Li6CrH8 in Fm-3m by r²SCAN → field gradient Vzz (Li) 0.06 ×10²¹ V/m², field gradient's asymmetry (Li) 0.48, quadrupole coupling size (Li) 0.056 MHz, highest NQR line (Li) 0.029 MHz, field gradient Vzz (Cr) 0.00 ×10²¹ V/m²
ZnSnGe2O6 in C2/c by r²SCAN → field gradient Vzz (Zn) 10.6 ×10²¹ V/m², field gradient's asymmetry (Zn) 0.64, quadrupole coupling size (Zn) 31.4 MHz, highest NQR line (Zn) 8.81 MHz, field gradient Vzz (Sn) -22.4 ×10²¹ V/m², field gradient's asymmetry (Sn) 0.45
La5O4(SeO3)2Br3 in C2/m by r²SCAN → field gradient Vzz (Se) -36.1 ×10²¹ V/m², field gradient's asymmetry (Se) 0.11
Y2B3C in Pmm2 by r²SCAN → field gradient Vzz (C) 0.84 ×10²¹ V/m², field gradient's asymmetry (C) 0.78
Na2NbSe3 in P-1 by r²SCAN → field gradient Vzz (Nb) 6.15 ×10²¹ V/m², field gradient's asymmetry (Nb) 0.31, quadrupole coupling size (Nb) 47.6 MHz, highest NQR line (Nb) 7.87 MHz
YCoSi in Pnma by r²SCAN → field gradient Vzz (Y) 4.77 ×10²¹ V/m², field gradient's asymmetry (Y) 0.74, field gradient Vzz (Co) 4.79 ×10²¹ V/m², field gradient's asymmetry (Co) 0.84, quadrupole coupling size (Co) 48.6 MHz, highest NQR line (Co) 9.63 MHz
C15H12Br2O in Cc by r2SCAN+rVV10 → field gradient Vzz (O) -17.3 ×10²¹ V/m², field gradient's asymmetry (O) 0.22, quadrupole coupling size (O) 10.7 MHz, highest NQR line (O) 3.18 MHz
NaSrHoBr6 in P-31c by r2SCAN+rVV10 → field gradient Vzz (Na) 0.094 ×10²¹ V/m², field gradient's asymmetry (Na) 0.00, quadrupole coupling size (Na) 0.236 MHz, highest NQR line (Na) 0.118 MHz, field gradient Vzz (Sr) 1.99 ×10²¹ V/m², field gradient's asymmetry (Sr) 0.00